Computed values

Crystal  Symmetry  Case  Functional  Result
PtPdZn  I4mm, tetragonal  -  HSE  density of electronic states g(E) within roughly 0.2 eV on either side of the Fermi level 0.271 states/eV per atom; average Fermi velocity 10.90 10⁵ m/s
In₂NP  R3m, rhombohedral  -  LDA  density of electronic states g(E) within roughly 0.2 eV on either side of the Fermi level 0.088 states/eV per atom
BaTa₂P₂  I4/mmm, tetragonal  -  HSE  density of electronic states g(E) within roughly 0.2 eV on either side of the Fermi level 0.344 states/eV per atom
SrCuIn  C2/m, monoclinic  keeping the SrAgIn lattice  HISS  density of electronic states g(E) within roughly 0.2 eV on either side of the Fermi level 0.341 states/eV per atom
rock-salt scandium monosulphide  -  ε_[110] = +1.2%, uniaxial  r²SCAN-L  density of electronic states g(E) within roughly 0.2 eV on either side of the Fermi level 0.549 states/eV per atom; average Fermi velocity 6.984 10⁵ m/s; strain-induced change in total energy 0.927 meV per atom; applied uniaxial stress (σ > 0 for tension) 1.429 GPa
ε-Ti2N  P42/mnm  -0.75% uniaxial strain along [110]  WC  density of electronic states g(E) within roughly 0.2 eV on either side of the Fermi level 0.491 states/eV per atom
1T-TiTe2  P-3m1  -  LDA  density of electronic states g(E) within roughly 0.2 eV on either side of the Fermi level 0.513 states/eV per atom; average Fermi velocity 3.945 10⁵ m/s
YCuZnAl₂  I4mm, tetragonal  -  r²SCAN  density of electronic states g(E) within roughly 0.2 eV on either side of the Fermi level 0.347 states/eV per atom; orientationally averaged unscreened plasma frequency 5.886 eV; Drude ħω_p (ab-plane component) 5.951 eV; intraband plasma energy for polarisation parallel to the c axis 5.752 eV; ρ0λ averaged over transport directions 12.13 10⁻¹⁶ Ω m²; basal-plane ρλ 11.93 10⁻¹⁶ Ω m²